Simulation summary

Compound  Space group  Case  Functional  Remark  Result
SiH4 on the Si/Ti-terminated C54 TiSi2(131) surface (a < b < c setting)  -  -  rev-vdW-DF2  some starts fell apart, so it may be short-lived  closest Si(ads)–Ti(surf) contact 2.67 Å; closest H(ads)–Ti(surf) contact 1.85 Å; longest Si-H bond length in the adsorbate 1.67 Å
the reaction CHCC(O)CHCHCC* → CHCCCHCHCC* + O* on Rh(100)  -  -  rev-vdW-DF2  not checked against measurements  ΔE of reaction with adsorbates at infinite separation -0.19 eV
MoN  Pnma, #62  Li diffusing interstitially, a > c > b  r²SCAN  -  net atomic charge of Li from Bader analysis, lowest-energy state 0.78 e; magnetic moment of Li in the lowest-energy state 0 μB; relaxation volume Ω_rel of the lowest-energy state 6.6 Å^3; shortest Li–N interatomic distance in the most stable configuration 1.74 Å; shortest Li–Mo interatomic distance in the most stable configuration 2.25 Å
Ta(CH3O)2(NH2)* + CH3O* formation from Ta(CH3O)3(NH2)* on the (10-11) plane of ε-TaN with a terminating N layer  -  -  RPBE//rev-vdW-DF2  -  activation energy (E_a) relative to the adsorbed reactant state 0.80 eV
ZnInGaO4  R3m, #160  Ir substitutional on In, ordered approximant, zero net defect charge  r²SCAN  -  smallest eigenvalue of the on-site force-constant matrix of Ir 29.6 eV/Å²; on-site force constant of Ir along the intermediate principal axis 36.0 eV/Å²; on-site IFC of Ir (stiffest axis) 36.0 eV/Å²
InSb (F-43m) with Se replacing 1.56% of the Sb atoms (2.3×10²⁰ cm⁻³)  -  ordered neutral dopants, r2SCAN+rVV10 lattice parameters of the pristine host, spin-orbit coupling neglected  LAK on r2SCAN geometries  not checked against measurements  calculated energy gap of the pure host crystal 0.346 eV
m-HfO2(010) between Pt(111) electrodes  -  Pt atom (bonded to 1 H at 1.76 Å and 9 Pt at 2.73 to 2.86 Å; bonded to the added H; 2.0 Å into the electrode from the electrode's outer plane) at interstitial H (3.8 Å into the electrode from the electrode's outer plane) in a stack  PBEsol ΔSCF on r2SCAN geometries  atoms' shifts narrowly missed their lab check; one small model of the interface; a lower structure may be missing  Pt 4f core-level shift relative to the mean binding energy inside the defect-free electrode -0.01 eV; initial-state contribution to the Pt 4f core-level shift relative to the mean line position inside the electrode without the defect -0.16 eV; contribution of final-state effects to the platinum 4f XPS shift from the mean peak position inside the electrode of the defect-free system 0.15 eV
polar orthorhombic (Pca21) ZrO2 with Nd on 6.25% of the cation sites and compensating vacancies on 1.56% of the O sites  -  clamped to the polar phase's (001) plane at +2% biaxial strain, in its own lowest orientation, one quasi-random Zr30Nd2O63 cell  LDA  not checked against measurements; 4f levels left out  calculated band gap (counting any defect levels) 3.3 eV
reaction MoO2(acac)2* → MoO(acac)2* + O* on Mo(110) precovered with 4.6 O per nm²  -  1.75 nm² cell, acac: acetylacetonate  optB88-vdW//rev-vdW-DF2  the same calculation in rev-vdW-DF2 missed its lab check on clean surfaces' barriers; the barrier may be too high, as the path starts above the reactants' lowest state; the saddle has no imaginary mode on a rigid slab; it binds differently on the clean surface  ΔΔE_TS (covered − clean, each vs. gas phase) 0.78 eV
Ag in fcc Ir (at the Σ3 (112)[1-10] STGB)  -  dopant on Ir site, 1.38 dopant atoms/nm²  r2SCAN + Landauer transport  this method missed its lab check on pure metals' clean boundaries; may not be converged  change in specific resistance relative to the clean grain boundary 0.012 fΩ m²; areal resistance 0.586 fΩ m²; electron reflection coefficient R (mean) 53.9 %; G/A (Landauer) 0.9193 ×10¹⁵ S/m²
surface reaction AlH(CH3)2Cl* + RuCl3* ⟶ Ru(CH3)Cl3* + AlH(CH3)Cl* on the Al/Ru-terminated RuAl(110) slab  -  -  harmonic transition-state theory on RPBE//rev-vdW-DF2  only an estimate, as no saddle converged  log10 of the site-normalized forward rate constant in s⁻¹ at unit coverages, 200 °C 8.4; log10 of the site-normalized forward rate constant in s⁻¹ at unit coverages, 300 °C 9.2; log10 of the site-normalized forward rate constant in s⁻¹ at unit coverages, 400 °C 9.8; log10 of the reverse reaction rate per site in s⁻¹ at unit coverages and 300 °C -2.5
M-phase (P21/c) ZrO2 (001) film with 6 layers of metal ions and vacuum on both sides  -  2×1 lateral cell (54 Å²), no adsorbates, 1 substitutional Ba at Zr sites and 1 V_O, dopants in the subsurface cation layer  r2SCAN+rVV10  this method missed its lab check; includes a lasting rearrangement of the host; the doped film is only metastable with the dopants in the middle  barium segregation energy from the film interior, negative if favorable -0.759 eV per Ba
Co(CO)4 on Al/Co-terminated CoAl(110) in the presence of preadsorbed C2H5 (3.3 × 10¹⁴ cm⁻²)  -  A = 0.91 nm²  optB88-vdW//rev-vdW-DF2  the same calculation in rev-vdW-DF2 missed its lab check on clean surfaces; it may split as it lands  surface binding energy of the adsorbate, E_b (negative if bound) -4.08 eV
hydroxylated α-cristobalite SiO2(101) (single silanols, 4.9 OH/nm²)  -  reaction O-Si(SiCl3)Cl2* + NH3 → O-SiCl2(NH2)* + SiHCl3 (co-reactant's ligand exchange; following O-H* + Si2Cl6 → O-Si(SiCl3)Cl2* + HCl; the grafted Si is bonded to one O of the surface; SiCl3 = trichlorosilyl), simulation cell of area 1.63 nm²  rev-vdW-DF2//r2SCAN+rVV10  r2SCAN+rVV10 missed its lab check on barriers  barrier height ΔE‡ referenced to the adsorbed reactant state 1.02 eV; ΔE_TS (vs. separated reactants) 0.39 eV; reverse barrier height measured from the adsorbed product state 1.26 eV
SnF4(001)  -  ligand transfer F* + BCl3 → Cl* + BFCl2, which hands Cl to a top Sn atom (originally bonded to 6 F; already with 2 Cl in place of as many F), 1.65 nm² cell  r2SCAN+rVV10  this method missed its lab check on barriers  intrinsic barrier from the adsorbed state 0.60 eV; ΔE_TS (relative to the separated reactants) 0.29 eV; activation energy of the reverse reaction, measured from the adsorbed products 0.04 eV
quartz-type GeO2  -  N substitutional on O, total spin moment of 1 μB in the +2 charge state and 2 μB in the +1 charge state, with a metastable structure in the +1 charge state  DD-r2SCAN  it has rearranged away from the named sites; the same atoms are lower as another defect  ε(2+/+) − E_v 3.72 eV; E_c − ε(2+/+) 4.10 eV